Computed values

Calculations on the (11-20) surface of Si2CGe (space group P3m1) (8.6 Å film) with PBEsol yield a surface formation energy of 0.4 J m⁻².
Calculations on the (100) surface plane of CuSnO2 (space group P4/nmm) (film 7.6 angstroms in thickness) with PBEsol yield a surface formation energy of 0.5 J m⁻².
Calculations on the (100) surface of Al2PAs (space group Pmn21) (7.9 Å film) with rSCAN (remark: doubtful: it includes the strain energy of another functional's geometry) yield a surface formation energy of 0.9 J m⁻².
Calculations on the (100) surface plane of SnSi4CGe4 (space group Imm2) (film 5.7 angstroms in thickness) with PET-OMAD-S (machine-learned potential) yield a surface formation energy of 1.0 J m⁻².
Calculations on the (010) surface plane of Ta3CN2 (space group Amm2) (film 18.5 angstroms in thickness) with PET-MAD-S 1.6 (machine-learned potential) yield a surface formation energy of 3.1 J m⁻².
With LDA, we obtain for the (001) surface plane of TiGeO4 (space group I4_1/a) (film 5.1 angstroms in thickness) (remark: doubtful: it includes the strain energy of another functional's geometry) a surface formation energy of 1.0 J m⁻².
With PBEsol, we obtain for the (11-20) surface of alpha-CTa2 (space group P-3m1) (6.2 Å film) a surface formation energy of 3.9 J m⁻².
With PET-OMat-S (machine-learned potential), we obtain for the (100) surface plane of TaNbN2 (space group Imm2) (film 5.9 angstroms in thickness) a surface formation energy of 2.6 J m⁻².
Calculations on the (111) surface plane of L12-ordered Fe3Pt (film 6.4 angstroms in thickness) with PBEsol yield a surface formation energy of 2.3 J m⁻².
With PBE, we obtain for the (10-10) surface plane of Ga3ScAl2N6 (space group P31m) (film 14.6 angstroms in thickness) a surface formation energy of 1.9 J m⁻².
Calculations on the (11-20) surface plane of Ga2AlPAs2 (space group P3m1) (film 8.0 angstroms in thickness) with PBEsol yield a surface formation energy of 0.8 J m⁻².
With r2SCAN, we obtain for the (100) surface plane of La2Sb (space group I4/mmm) (film 4.7 angstroms in thickness) (remark: doubtful: it includes the strain energy of another functional's geometry) a surface formation energy of 0.8 J m⁻².
Calculations on the (110) surface plane of HfPdAl (space group F-43m) (film 8.7 angstroms in thickness) with SevenNet-l3i5 (machine-learned potential) yield a surface formation energy of 1.4 J m⁻².
Calculations on the (11-20) surface plane of MgCdZnO3 (space group P3m1) (film 8.4 angstroms in thickness) with vdW-DF-C09 (remark: doubtful: it includes the strain energy of another functional's geometry) yield a surface formation energy of 1.3 J m⁻².
With PBE, we obtain for the (11-20) surface of rhombohedral LaAlO3 (space group R-3c) (10.8 Å film) a surface formation energy of 1.2 J m⁻².
With r2SCAN, we obtain for the (010) surface of TiMo (space group Cmmm) (21.0 Å film) a surface formation energy of 2.3 J m⁻².